Calculated properties

Ba3SnO5 in C2
functional: r²SCAN
D_calc: 6.37 g/cc
E_coh: 5.26 eV atom⁻¹

cubic Cd₂Rh₂O₇ in Fd3̄m
functional: r²SCAN
volume: 11.6 A^3/atom